{"formula": "SiHI3* → SiI3* + H* on the Si-terminated (10-11) surface of hexagonal MoSi2", "xc": "optB88-vdW//rev-vdW-DF2", "remark": "not checked against measurements; the surface itself rearranges; an adsorbate has partly split", "reaction energy relative to isolated adsorbed species, without coadsorbate interactions [eV]": -1.11}
{"formula": "hydroxylated hexagonal La2O3(0001) surface with 10.0 OH/nm²", "case": "reaction O-La(iPrCp)2* + H2O → O-La(iPrCp)(OH)* + iPrCpH (co-reactant's ligand exchange; following O-H* + La(iPrCp)3 → O-La(iPrCp)2* + iPrCpH; the grafted La is bonded to one O and two OH of the surface), 1.20 nm² supercell", "xc": "transition-state theory on rev-vdW-DF2//r²SCAN+rVV10", "remark": "r2SCAN+rVV10 missed its lab check on barriers; the barrier may be largely the molecule's release from another site; the products lie above the transition state", "log10 k (s⁻¹) for barrier crossing from the adsorbed state, 300 °C": 8.1, "log10 k (s⁻¹) for barrier crossing from the adsorbed state, 400 °C": 8.8}
{"formula": "C solute at the fcc Ir Σ3 (112)[1-10] STGB", "case": "interstitial occupancy, solute areal density of 1.38×10¹⁴ cm⁻²", "xc": "DFT (r2SCAN)", "shortest C–Ir interatomic distance [angstrom]": 2.03, "net Bader charge of the C solute atom [e]": -0.57, "expansion normal to the boundary relative to the clean boundary [angstrom]": 0.04}
{"formula": "reaction Al(Me-amd)(C2H5)* → Al(C2H5)* + Me-amd* on Al/Cu-terminated θ-CuAl2(101)", "case": "Me-amd: N,N'-dimethylacetamidinate", "xc": "rev-vdW-DF2", "remark": "this method missed its lab check; DFT didn't follow the whole path", "activation energy from the adsorbed reactant [eV]": 0.69}
{"formula": "Ni3Si", "sg": "Pm-3m", "case": "iodine trapped by the nickel vacancy, I coordinated by 11 Ni and 1 Si, one Si displaced from its site onto the Ni sublattice, vacancy formation energy included, I from HI with H2 as by-product, removed Ni referenced to elemental Ni", "xc": "DFT (r2SCAN)", "remark": "not checked against measurements", "heat of solution without zero-point correction [eV]": 5.15, "E_sol (with ZPE) [eV]": 5.17}
{"formula": "reaction 3 MoO2Cl2(g) + 4 (CH3)2NNH2(g) → MoN(s) + 2 MoOCl3(g) + 4 HCN(g) + 4 CO(g) + 14 H2(g) + 3/2 N2(g)", "xc": "optB88-vdW//rev-vdW-DF2", "remark": "this method missed its lab check, putting depositions too far uphill", "E_elec(products) − E_elec(reactants) [eV]": 12.37, "Gibbs reaction energy at 200 °C, all gases at 1 bar each [eV]": -3.21, "Gibbs reaction energy at 300 °C, all gases at 1 bar each [eV]": -5.74, "Gibbs reaction energy at 400 °C, all gases at 1 bar each [eV]": -8.31}
{"formula": "Mg-doped GaAlAs2 (P-4m2, 6.25% of Ga sites substituted, 6.8×10²⁰ cm⁻³)", "case": "neutral dopants arranged periodically in an ordered alloy, fixed undoped r2SCAN cell, without spin-orbit interaction", "xc": "DFT (r2SCAN)", "remark": "not checked against measurements", "energy of the lowest split conduction-band-edge level in the doped crystal relative to the undoped edge [eV]": 0.041, "fraction of conduction-band-edge spectral weight in the lowest of the split levels [%]": 72, "E(2nd-lowest split CBM level, doped) − E_CBM(undoped) [eV]": 0.264, "unfolding weight of the second CBM sublevel in order of increasing energy [%]": 12, "doping-induced conduction band edge shift ΔEc for the third split level from the bottom [eV]": 0.589, "spectral weight of the third-lowest component of the split conduction band edge [%]": 9}
{"formula": "amorphous SiO2 between Mo(110) electrodes with 1.8 more O per nm²", "case": "Mo atom (bonded to 1 N at 2.14 Å, 8 Mo at 2.58 to 3.19 Å and 1 Si at 2.58 Å; bonded to the added N; in the electrode's outer plane) at N on O's site (1.5 Å outside the electrode's outer plane) in a stack", "xc": "PBEsol ΔSCF on r²SCAN geometries", "remark": "atoms' shifts narrowly missed their lab check; one small model of the interface; the stack has a lower, rebuilt form", "Mo 3d5/2 CEBE (zero at EF, scale calibrated to one measured line) [eV]": 227.91, "ΔBE of Mo 3d (reference: mean line inside the electrode, defect absent) [eV]": -0.21, "ΔE_init(Mo 3d) relative to the mean binding energy inside the electrode of the defect-free cell [eV]": -0.19, "screening contribution to the Mo 3d binding-energy shift, referenced to the average inside the electrode of the defect-free stack [eV]": -0.02}